First-principles data

When U2SiGeO8 [I-4] is calculated with DFT-r2SCAN (remark: doubtful: it includes the strain energy of another functional's geometry), the energy of mixing from UGeO4 and USiO4 in the I41/a structure is 6.397 meV/atom.